Computed values

HSE06 run on Ba3Ga5 (space group P63/mmc), neutral barium vacancy (V_Ba) (18-fold site), supercell size: 32 atoms finished: density of states within about 0.4 eV of the Fermi level = 0.323 states/eV per atom
r2SCAN run on Ni2Sn (space group P63/mmc), (11-20) surface, d_slab = 8.5 Å finished: mean distance to the nearest neighbour = 2.510 Å, distance between the film's outermost nuclei = 6.844 Å, shortest distance between two atoms = 2.420 Å
SOGGA run on Sr2CdO3 (space group Imm2), gallium substitutional on cadmium (Ga_Cd), 1 in every 5 substituted (remark: doubtful: it includes the strain energy of another functional's geometry) finished: substitution energy = -0.9 eV
WC run on Zr2MoAu (space group P4/mmm) (remark: doubtful: it includes the strain energy of another functional's geometry) finished: formation energy = -0.4 eV/atom
PBEsol run on Zr2VTe4 (space group C2/m), (110) surface, d_slab = 11.2 Å finished: work function = 4.4 eV
WC run on zinc oxide (space group F-43m), arsenic substitutional on zinc (As_Zn), 1 in every 16 substituted (remark: doubtful: it includes the strain energy of another functional's geometry) finished: substitution energy = 3.5 eV
r2SCAN run on Co5Ni3Ag2 (space group P3m1) (remark: doubtful: it includes the strain energy of another functional's geometry) finished: formation energy = 0.2 eV/atom
LDA run on KZnP (space group P-6m2), (11-20) surface, d_slab = 6.0 Å finished: electron affinity = 2.8 eV